DFT results

monoclinic MnC6N6H8O2 (C2/m, monoclinic) was studied in PBEsol+DMFT, where its maximum dynamically screened moment of a d shell in the paramagnetic state equals 4.791 μ_B and its maximum instantaneous local moment of a d shell equals 4.812 μ_B.
A neutral Ni vacancy (Vac_Ni) (next to 12 Ni) in cubic V-Ni compound VNi7 (Fm-3m, cubic) (periodic cell with 32 atoms) was studied in PBEsol+DMFT, where its maximum dynamically screened moment of a d shell in the paramagnetic state equals 0.405 μ_B and its maximum instantaneous local moment of a d shell equals 1.953 μ_B.
orthorhombic MnFeB3 (manganese iron boride) (Cmcm, orthorhombic) was studied in PBEsol+DMFT, where its maximum dynamically screened moment of a d shell in the paramagnetic state equals 1.454 μ_B and its maximum instantaneous local moment of a d shell equals 2.296 μ_B.
rhombohedral Y3MoO6 (yttrium molybdenum oxide) (R-3, rhombohedral) was studied in PBEsol+DMFT, where its maximum dynamically screened moment of a d shell in the paramagnetic state equals 2.772 μ_B and its maximum instantaneous local moment of a d shell equals 2.939 μ_B.
Within PBEsol+DMFT, tetragonal Ti-Mn-Cu-Ga compound TiMnCu4Ga2 (P4/mmm, tetragonal) is found to have a maximum dynamically screened moment of a d shell in the paramagnetic state of 3.432 μ_B and a maximum instantaneous local moment of a d shell of 3.584 μ_B.
A Pt dopant on a Ni site (Pt_Ni) in L12 MnNi3 (1 in every 24 substituted) was studied in PBEsol+DMFT, where its maximum dynamically screened moment of a d shell in the paramagnetic state equals 3.475 μ_B and its maximum instantaneous local moment of a d shell equals 3.649 μ_B.
A Bi dopant on a Ni site (Bi_Ni) in CsCl-type NiMn (25% Bi substitution) was studied in PBEsol+DMFT, where its maximum dynamically screened moment of a d shell in the paramagnetic state equals 3.300 μ_B and its maximum instantaneous local moment of a d shell equals 3.497 μ_B.
Within PBEsol+DMFT, an As dopant on a Mn site (As_Mn) in cubic MnCo2Ge (manganese cobalt germanide) (Fm-3m, cubic) (25% As substitution) is found to have a maximum dynamically screened moment of a d shell in the paramagnetic state of 3.488 μ_B and a maximum instantaneous local moment of a d shell of 3.650 μ_B.
An O dopant on a C site (O_C) in hexagonal Mo2Ga2C (molybdenum gallium carbide) (P63/mmc, hexagonal) (12.5% O substitution) was studied in PBEsol+DMFT, where its maximum dynamically screened moment of a d shell in the paramagnetic state equals 0.107 μ_B and its maximum instantaneous local moment of a d shell equals 1.756 μ_B.
Within PBEsol+DMFT, hexagonal Sc3CoIn3Ge2 (scandium cobalt indium germanide) (P-62m, hexagonal) is found to have a maximum dynamically screened moment of a d shell in the paramagnetic state of 0.121 μ_B, a maximum instantaneous local moment of a d shell of 1.391 μ_B and a QP mass enhancement of 1.079.
A Li dopant on a Fe site (Li_Fe) in tetragonal diiron boride (I4/mcm, tetragonal) (1 in every 16 substituted) was studied in PBEsol+DMFT, where its maximum dynamically screened moment of a d shell in the paramagnetic state equals 0.946 μ_B and its maximum instantaneous local moment of a d shell equals 1.947 μ_B.
Within PBEsol+DMFT, a Hf dopant on a Ti site (Hf_Ti) in 1T-titanium diselenide (25% Hf substitution) is found to have a maximum dynamically screened moment of a d shell in the paramagnetic state of 0.055 μ_B and a maximum instantaneous local moment of a d shell of 1.461 μ_B.
Within PBEsol+DMFT, neutral antisite Ti on the Sc sublattice (Ti_Sc) in cubic Sc-Ti-Mn compound ScTiMn4 (F-43m, cubic) (periodic cell with 24 atoms) is found to have a maximum dynamically screened moment of a d shell in the paramagnetic state of 0.840 μ_B and a maximum instantaneous local moment of a d shell of 2.232 μ_B.
Within PBEsol+DMFT, tetragonal Y-Ni-Sn compound YNi4Sn6 (I-42m, tetragonal) is found to have a maximum dynamically screened moment of a d shell in the paramagnetic state of 0.052 μ_B, a maximum instantaneous local moment of a d shell of 0.941 μ_B and a QP mass enhancement of 1.127.
CoCuO3 (R-3) was studied in PBEsol+DMFT, where its maximum dynamically screened moment of a d shell in the paramagnetic state equals 0.557 μ_B and its maximum instantaneous local moment of a d shell equals 1.471 μ_B.
Within PBEsol+DMFT, a neutral N vacancy (Vac_N) (site 4 of 4) in trigonal V2W3CN4 (P3m1, trigonal) (periodic cell with 40 atoms) is found to have a maximum dynamically screened moment of a d shell in the paramagnetic state of 0.152 μ_B and a maximum instantaneous local moment of a d shell of 1.743 μ_B.